{"compound": "SbSeCl", "space_group": "#12", "system": "+3% biaxial strain in the (100) plane", "method": "HISS+SOC", "calculated smallest direct gap [eV]": 2.069}
{"compound": "ordered MnIn0.5Ga0.5", "space_group": "#123", "method": "DFT-HSE06", "net moment [μB per atom]": 2.10}
{"compound": "PbSc2GeO6", "space_group": "#146", "system": "on the lattice of PbSc2SnO6", "method": "DFT-PBEsol", "remark": "without LO-TO splitting", "top optical phonon [cm⁻¹]": 621}
{"compound": "Al5N2P2As", "space_group": "#44", "method": "DFT-PBEsol", "remark": "without LO-TO splitting", "top optical phonon [cm⁻¹]": 602}
{"compound": "SrCaBi2O6", "space_group": "#146", "system": "-1.5% biaxial strain in the (10-10) plane", "method": "DFT-PBEsol", "energy relative to the unstrained cell [meV/atom]": 2.850, "mean in-plane stress, positive in tension [GPa]": -2.039}
{"compound": "B7N6P", "space_group": "#160", "method": "PET-OMat-S (machine-learned potential)", "shear modulus (Hill average) [GPa]": 247.9, "Young's modulus (Hill average) [GPa]": 586.8, "elastic constant C11 [GPa]": 606.8, "elastic constant C12 [GPa]": 156.5, "elastic constant C13 [GPa]": 125.0, "elastic constant C33 [GPa]": 765.1}
{"compound": "La2TeSeS", "space_group": "#10", "method": "r²SCAN+D3(BJ)", "mean distance from Te to its 3 nearest neighbours [Å]": 3.094, "mean distance from Se to its 3 nearest neighbours [Å]": 2.868}
{"compound": "Y2ZrO3", "space_group": "#139", "system": "on the lattice of Y2ZrN3", "method": "DFT-r2SCAN", "calculated band gap [eV]": 0.00}
{"compound": "ordered Zr0.5Ti0.5Fe2", "space_group": "#216", "method": "DFT-r2SCAN", "remark": "doubtful", "energy of formation [eV per atom]": -0.21}
{"compound": "ordered In0.25Al0.75P", "space_group": "#38", "method": "DFT-HSE06", "calculated band gap [eV]": 2.08}
{"compound": "WRuCo2", "space_group": "P4/mmm", "method": "DFT-PBEsol", "bulk modulus [GPa]": 317}
{"compound": "MgCdHg2Te4", "space_group": "#111", "method": "DFT-HSE06", "calculated smallest direct gap [eV]": 1.075}